Computed values

amorphous oxide of In and Ga in the atomic ratio 2:1, In atom (bonded to 5 O; 3.63 Å from the defect) at interstitial H (charge -1; as H on metal; nearest metals In at 1.8 Å, Ga at 2.5 Å, Ga at 2.8 Å, Ga at 2.9 Å and Ga at 3.0 Å)
functional: r2SCAN
remark: such values missed their lab check, which had only other elements; a learned potential made the glass; usually not the lowest form at this charge; includes a lasting rearrangement of the glass
¹¹⁵In nuclear quadrupole coupling constant (C_Q): 207 MHz
quadrupolar asymmetry parameter η$_{Q}$: 0.76

amorphous In-Ga-Zn oxide (In:Ga:Zn = 4:1:1), In atom (bonded to 4 O; to 5 O without the defect; 2.51 Å from the defect) at an O vacancy holding one H (charge +1; as H on metal; the missing O was bonded to 4 In; nearest metals In at 2.1 Å, In at 2.3 Å, In at 2.5 Å, In at 2.6 Å and Ga at 3.3 Å)
functional: r2SCAN
remark: such values missed their lab check, which had only other elements; a learned potential made the glass
¹¹⁵In nuclear quadrupole coupling constant (C_Q): -261 MHz
quadrupolar asymmetry parameter η$_{Q}$: 0.77

In-Ga-Zn oxide (amorphous, 3:2:1 metal atomic ratio), In atom (bonded to 6 O; 3.50 Å from the defect) at an O vacancy (charge 0; the missing O was bonded to 2 In and 2 Ga; nearest metals Ga at 1.7 Å, Ga at 1.8 Å, In at 2.0 Å, In at 2.4 Å and In at 3.5 Å)
functional: r2SCAN
remark: such values missed their lab check, which had only other elements; a learned potential made the glass; includes a lasting rearrangement of the glass
¹¹⁵In nuclear quadrupole coupling constant (C_Q): 161 MHz
quadrupolar asymmetry parameter η$_{Q}$: 0.61

amorphous In-Zn oxide (In:Zn = 2:1), In atom (bonded to 6 O; to 5 O without the defect; 3.46 Å from the defect) at an O vacancy (charge 0; the missing O was bonded to 1 In and 2 Zn; nearest metals Zn at 1.7 Å, In at 1.8 Å, Zn at 2.4 Å, In at 3.5 Å and In at 3.5 Å)
functional: HSE06 on r2SCAN geometries
remark: such values missed their lab check, which had only other elements; a learned potential made the glass; includes a lasting rearrangement of the glass
¹¹⁵In nuclear quadrupole coupling constant (C_Q): -282 MHz

amorphous In-Ga-Zn oxide (In:Ga:Zn = 10:1:1), In atom (with a share of the trapped electrons; neighbours O at 2.16, 2.21, 2.21 and 2.35 Å; nearest metal In at 3.00 Å; 1.96 Å from the defect) at an O vacancy (charge 0; the missing O was bonded to 4 In; nearest metals In at 1.7 Å, In at 2.0 Å, In at 2.5 Å, In at 2.9 Å and Zn at 3.7 Å)
functional: HSE06 on r2SCAN geometries
remark: such values missed their lab check, which had only other elements; a learned potential made the glass; the sign means little, as η is near 1
¹¹⁵In nuclear quadrupole coupling constant (C_Q): 282 MHz
quadrupolar asymmetry parameter η$_{Q}$: 0.99

amorphous In-Ga oxide (In:Ga = 3:1), In atom (neighbours O at 2.05, 2.06, 2.11 and 2.23 Å; H at 2.10 Å; nearest metal In at 3.30 Å; 2.1 Å from the defect) at an O vacancy holding two H (charge +2; as one H on metal and a hydroxyl; the missing O was bonded to 4 In; nearest metals In at 2.2 Å, In at 2.2 Å, In at 2.2 Å, In at 2.7 Å and In at 3.8 Å)
functional: LAK on r2SCAN geometries
remark: such values missed their lab check, which had only other elements; a learned potential made the glass
¹¹⁵In nuclear quadrupole coupling constant (C_Q): 168 MHz
quadrupolar asymmetry parameter η$_{Q}$: 0.70

In-Ga-Zn oxide (amorphous, 3:1:1 metal atomic ratio), In atom (bonded to 5 O; 2.74 Å from the defect) at interstitial H (charge +1; as a hydroxyl; nearest metals Zn at 2.4 Å, In at 2.6 Å, In at 2.7 Å, In at 2.8 Å and In at 3.4 Å)
functional: HSE06 on r2SCAN geometries
remark: such values missed their lab check, which had only other elements; a learned potential made the glass
¹¹⁵In nuclear quadrupole coupling constant (C_Q): 201 MHz

In-Ga-Zn oxide (amorphous, 2:1:3 metal atomic ratio), In atom (bonded to 6 O; 3.75 Å from the defect) at interstitial H (charge -1; as a hydroxyl; nearest metals Zn at 2.3 Å, Zn at 2.4 Å, Zn at 2.5 Å, Zn at 2.6 Å and In at 2.8 Å)
functional: HSE06 on r2SCAN geometries
remark: such values missed their lab check, which had only other elements; a learned potential made the glass; metals trap two of the electrons, and in HSE06 such forms are almost never as stable as charge +1; includes a lasting rearrangement of the glass
¹¹⁵In nuclear quadrupole coupling constant (C_Q): -160 MHz